First-principles data

Formula	System	Method	Remark	Result
gas-phase dissociation Si(OH)2(OMe)⁻ → Si(OH)2 + OCH3⁻	-	ωB97M-V//ωB97X-D3(BJ)	not checked against measurements	dissociation energy (T = 0 K) 2.64 eV
NiCl₂(101̄4)	reaction Ni* + NH3(g) → Ni(NH3)* at a top Ni atom (originally bonded to 5 Cl), 1.44 nm^2 surface supercell	r2SCAN+rVV10	not checked against measurements	energy of reaction for ligand uptake -1.27 eV
a-Si₃N₄ with 4.3 NH₂/nm² and 4.3 NH/nm²	tetrakis(dimethylamido)hafnium adsorbed on a full inhibitor layer of butanal (bound by butanal → C4H8O*; 0.9 per nm²), 1.16 nm² supercell, gas pressure 10 Pa	transition-state theory on optB88-vdW//r2SCAN+rVV10	not checked against measurements; one patch of a glass that a learned potential made; the slab has a lower form; with estimated vibrations	common logarithm of the fraction of sites occupied by the intact molecule at equilibrium at 250 °C, disregarding reactions -8.6
α-cristobalite SiO2(101) with 4.9 single silanols per nm²	N atom (bonded to 3 C and Al) of intact adsorbed AlH3(NEtMe2), coverage 0.61 per nm²	HSE06 ΔSCF on r2SCAN+rVV10 geometries	not checked against measurements	core-level N 1s binding-energy shift (relative to N bonded to 3 C and Al in gaseous AlH3(NEtMe2)) -0.51 eV
Ga,F-codoped polar orthorhombic ZrO₂ (Pca2₁) with Ga on 3.12% of cation sites and F on 1.56% of anion sites	zero stress, one Zr₃₁GaO₆₃F special quasirandom structure (SQS)	GGA-PBEsol	not checked against measurements	mean electronic dielectric constant 5.46
amorphous form of In₂O₃	In atom (bonded to 6 O; 2.71 Å from the defect) at interstitial H (charge -1; as a hydroxyl; nearest metals In at 2.6 Å, In at 2.7 Å, In at 2.7 Å, In at 2.8 Å and In at 2.9 Å)	r²SCAN	such values missed their lab check, which had only other elements; a learned potential made the glass; it may ionize in a larger cell; metals trap two of the electrons, and in HSE06 such forms are almost never as stable as charge +1	C_Q(¹¹⁵In) 247 MHz; ηQ 0.80
H-covered Ge(110)	neutral B atom on Ge's site, 1.36 nm² cell	rev-vdW-DF2//r2SCAN+rVV10	r2SCAN+rVV10 missed its lab check	ΔE_seg from layer 6 to the surface layer, negative when the atom prefers the surface layer -0.41 eV; ΔE_seg from layer 6 to layer 2, negative when the atom prefers layer 2 -0.04 eV; segregation energy from the 6th to the 3rd atomic layer, negative if favorable 0.00 eV; layer-6-to-layer-4 segregation energy, negative values favour segregation -0.01 eV; segregation energy from the sixth atomic layer to the top atomic layer, with that site's H gone to the gas as ½ H2 (negative if favourable) 0.44 eV
a single Cu adatom on Co(0001) under 3% of biaxial compression	-	r2SCAN+rVV10	not checked against measurements	adatom migration barrier for hopping in the most favourable direction 0.046 eV
a 2-atom Ni cluster on θ-TaN(0001), with a full layer of NH in the places of the next N	lowest flat-lying form	GGA-PBEsol	an idealized termination	r_min(Ni-Ni) within the cluster 2.24 Å; shortest bond length to surface N 1.88 Å; total Bader charge of the cluster 0.70 e; total Hirshfeld spin moment of the cluster 1.4 Bohr magnetons; adhesion energy from a single-point free-cluster reference at the supported geometry (positive if bound) 2.57 eV
Cu substituting for Mo at the (112)[1-10] symmetric tilt grain boundary in C11b MoSi2	4.89 solute atoms per nm²	PBEsol + Landauer transport	the same calculation in r2SCAN missed its lab check on pure metals' clean boundaries; the functionals differ widely on the added resistance; may not be converged; sensitive to the cell, as the crystal has few channels	solute-induced increase in specific grain boundary resistance 10.0 fΩ m²; RA 23.7 fΩ m²; average probability of electron reflection 77.4 %; specific Landauer conductance (per unit area) 0.03263 ×10¹⁵ S/m²
zircon-type hafnium orthosilicate	oxygen divacancy (V_{O}–V_{O}), charge -1, spin 1/2, about C1 symmetry, nucleus: O with 1 Si at 1.70 Å and 2 Hf at 2.09 to 2.22 Å, 4.15 Å from the atom with the most spin	HSE	this charge is never the stable one	¹⁷O Fermi contact term -16.8 MHz; oxygen-17 anisotropic hyperfine constant b, defined by A∥ = a + 2b -1.43 MHz; e²qQ/h for ¹⁷O -3.02 MHz; quadrupolar asymmetry parameter ηQ 0.83; spin density integrated over the atom's Voronoi cell 0.012 electrons; spin-up minus spin-down s occupation in the atom's PAW sphere 0.002 electrons
dissociative electron ionisation of an isolated SiH(OSiH₃) molecule giving neutral Si(OSiH₃), H⁺ and 2 outgoing electrons	-	CCSD(T)//ωB97X-D3(BJ)	not checked against measurements	thermochemical threshold Eth(0 K) 16.75 eV
hydroxylated (111) surface of bixbyite-type Y₂O₃, bearing 3.1 bridging OH groups per square nanometre	reaction O-H* + HfCl4 → O-HfCl3* + HCl (first ligand exchange), periodic surface cell, 1.94 nm²	r2SCAN+rVV10	this method missed its lab check on barriers; a barrierless path may exist; a lower path may exist; other bonds change too; the saddle may be that of another motion	Ea,rev (from adsorbed products) 0.10 eV; overall activation energy, largest rise from any state to a later one, with desorption included 1.99 eV
amorphous form of InGaZnO₄	H atom (neighbours In at 2.06 Å (which has 5 O), In at 2.08 Å (5 O); nearest O at 2.32 and 2.48 Å) at interstitial H (charge -1; as H on metal; nearest metals In at 2.1 Å, In at 2.1 Å, Zn at 2.7 Å, Ga at 2.7 Å and In at 2.7 Å)	HSE06 on r2SCAN geometries	such values missed their lab check, which had only other elements; a learned potential made the glass; usually not the lowest form at this charge	²H C_Q 0.026 MHz; ηQ 0.56
amorphous carbon-doped silicon oxide (SiCOH) with a methyl/Si molar ratio of unity (represented by Si₂₂C₂₂O₃₃H₆₆)	reaction Si-CH3 + H2O → Si-OH + CH4 of one molecule with one Si-CH3 bond, single typical site: bond length 1.84 Å, Si under attack with 3 O and 1 C neighbors, departing C with 3 H and 1 Si neighbors and angles to the bond of 111°, 111° and 111°	PBE0-D3(BJ) on r2SCAN+rVV10 geometries	barely checked against measurements; the glass is a bond-switching model; probably about 0.2 eV too low, to judge by coupled cluster on molecules	energy of the activated complex relative to the free gas and the bare glass 1.93 eV; activation barrier ΔE‡ referenced to the molecule's most stable precursor state at the bond 2.44 eV
Ge-doped SnO₂ (P42/mnm, 6.25% of Sn sites substituted, 1.7×10²¹ cm⁻³)	periodic array of neutral dopants, at the undoped r2SCAN lattice, site symmetry mmm	r²SCAN	not checked against measurements	mean nearest-neighbour distance of germanium 1.946 Å; magnitude of the Ge off-centring from the lattice site 0.00 Å; mean undoped-host bond length at the substitution site 2.064 Å
Σ13 (31-40)[0001] symmetric tilt grain boundary in hcp Re	-	RPBE	the same calculation in r2SCAN missed its lab check	grain boundary energy 1.520 J m⁻²
the aqueous cleavage of the Si-Cl bond of SiCl(OH)2-Cl by OH⁻	3 further explicit waters, etchant at 1 mol/L, an alternative to the lowest path found, associative path	ωB97M-V/C-PCM//B3LYP-D4	this method missed its lab check	Δ‡G at 25 °C (greatest increase from the reactants or any preceding local minimum) 48.2 kJ mol⁻¹
gas-phase ion-pair formation e⁻ + nPrCOOH → CH3CH2CHC(O)OH⁺ (rearranged) + H⁻ + e⁻	parent molecule: butyric acid	PBE0-D3(BJ)//ωB97X-D3(BJ)	not checked against measurements	thermochemical threshold Eth(0 K) 9.87 eV
In-Ga-Zn oxide (amorphous, 1:1:4 metal atomic ratio)	O atom (bonded to 2 In and 1 Zn at 1.95 to 2.10 Å), melt-quench model no. 2, without defects	LAK on r2SCAN geometries	such values missed their lab check; a learned potential made the glass	¹⁷O quadrupole coupling C_Q (eQV_zz/h) 3.64 MHz
NH₃ on EtCp-precovered Ir(111) (1.2 EtCp/nm²)	cell cross-section 1.61 nm^2	rev-vdW-DF2	this method missed its lab check on clean surfaces	adsorption energy (negative values indicate binding) -1.04 eV
O vacancy occupied by two H in amorphous In-Ga oxide with In:Ga = 1:2	-	HSE	a learned potential made the glass; not checked against measurements; a larger cell would probably lower r2SCAN's barrier at some sites	σ over sites of the lowest single-step Ea (2 M–H → H₂, q = 0) 0.57 eV; between-site standard deviation of the minimum single-jump migration energy Em for going from two H on metal atoms to one on metal and one in an OH group at charge 0 0.68 eV
m-ZrO₂ (010) slab in vacuum (P21/c, 6 cation layers)	both in-plane lattice parameters strained by -3%, bare faces	r2SCAN+rVV10	the same calculation in HSE06 missed its lab check; the k-mesh can miss a band edge	bulk-referenced ionization potential (average of the two surfaces) 8.27 eV
the gas-phase reaction [V(NMe2)4]2 → 2 V(NMe2)4	-	ωB97M(2)//PBE0-D3(BJ)	not checked against measurements; a ground state's spin is unsure; the dimer is a loose pair	dissociation enthalpy at 298 K 19.1 kJ mol⁻¹
monoclinic (P21/c) HfO2 with Tm on 12.5% of the cation sites and compensating vacancies on 3.12% of the O sites	stress-free, one quasi-random Hf28Tm4O62 cell	GGA-PBEsol	-	tr(ε^S)/3 (static, relative) 17.8; ε_min^S (static, smallest principal value) 15.4; intermediate principal static κ at fixed strain 18.2; largest eigenvalue of the static dielectric tensor at fixed strain 19.9
gallium(III) nitride	Na atom occupying a Ga lattice site (Na_{Ga}), charge -1, spin 1/2, about Cs symmetry, nucleus: Ga with 4 N at 1.94 to 1.96 Å, 3.44 Å from the atom with the most spin, mean of 2 alike	HSE	-	nuclear quadrupole coupling constant (NQCC) of gallium-69 4.15 MHz; quadrupolar asymmetry parameter ηQ 0.64; spin density integrated over the atom's Voronoi cell -0.001 electrons; l = 1 component of the spin population in the atom's PAW sphere -0.001 electrons
In-Ga-Zn oxide (amorphous, 1:1:2 metal atomic ratio)	Zn atom (neighbours O at 1.92, 2.12 and 2.13 Å; H at 1.72 Å; nearest metal Zn at 2.97 Å; 1.72 Å from the defect) at an O vacancy holding one H (charge -1; as H on metal; the missing O was bonded to 2 In and 2 Zn; nearest metals In at 1.7 Å, Zn at 1.9 Å, Zn at 2.0 Å, Zn at 2.6 Å and Zn at 3.3 Å)	HSE06 on r2SCAN geometries	such values missed their lab check; a learned potential made the glass; it may ionize in a larger cell; metals trap two of the electrons, and in HSE06 such forms are almost never as stable as charge +1; includes a lasting rearrangement of the glass	C_Q(⁶⁷Zn) -24.3 MHz; ηQ 0.25
gas-phase reaction RuCp2 + Si(NH2)4 → Ru(NHSi(NH2)3)Cp + CpH	second reactant: a molecular model of an amino group; surface modeled: silicon nitride	ωB97X-D3(BJ)	-	r_H–C (new bond in product 2) 1.11 Å; Mayer bond order between the newly bonded H and C atoms in the second product 0.92
Al(CH₃)₃Cl(a) → Al(CH₃)₂Cl(a) + CH₃(a) at the Al-terminated Al₃Ti(110) surface	-	harmonic transition-state theory on optB88-vdW//rev-vdW-DF2	the same calculation in rev-vdW-DF2 missed its lab check on barriers	log₁₀ of the forward rate constant kf (s⁻¹) at 200 °C 8.4; log₁₀ of the forward rate constant kf (s⁻¹) at 300 °C 9.0; log₁₀ of the forward rate constant kf (s⁻¹) at 400 °C 9.4
Si₀.₅Ge₀.₅(100)-(2×1) surface, each dimer atom capped by one Cl	etch step Cl2(g) → Cl (near the surface, with no covalent bond to it) + Cl (on a further Si), with none of the surface's bonds parted (the first reaction of Cl2 near the Si-Si back bond of (*Si)SiCl3; once the site has reacted with 2 Cl2), 1.22 nm^2 surface supercell	r2SCAN+rVV10	includes the strain of a crowded layer; one random arrangement of the alloy	Cl-Cl distance at the transition state, a bond that the reaction breaks 2.44 Å; lower bound on the barrier's imaginary frequency along the reaction coordinate at the transition state 184 cm⁻¹
m-Hf₀.₅Zr₀.₅O₂ (001) slab in vacuum (P21/c, 6 cation layers)	Hf and Zr on alternate atomic planes, top and bottom surfaces each with 1 O exchanged for 1 NH per 27 Å² cell	r2SCAN+rVV10	not checked against measurements; sensitive to the arrangement of H	mean cation–anion bond length in cation layer 1 (numbered from the higher-vacuum-level side) 2.082 Å; mean cation–anion bond length in cation layer 2 (numbered from the higher-vacuum-level side) 2.127 Å; mean cation–anion bond length in cation layer 3 (numbered from the higher-vacuum-level side) 2.130 Å; mean cation–anion bond length in cation layer 4 (numbered from the higher-vacuum-level side) 2.130 Å; mean cation–anion bond length in cation layer 5 (numbered from the higher-vacuum-level side) 2.124 Å; mean cation–anion bond length in cation layer 6 (numbered from the higher-vacuum-level side) 2.080 Å
CH₂NC adsorbate on Si-terminated RhSi(011) with the MnP structure (lattice axes b < a < c)	-	rev-vdW-DF2	this method missed its lab check	formation energy w.r.t. CH₄(g) + NH₃(g) + H₂(g) 3.21 eV